cubic In₄AsN₃ (P4̄3m) by PBE => atomic volume 19.0 A^3/atom
Ga4PNAs2 (Pm) by PBE => atomic volume 19.8 A^3/atom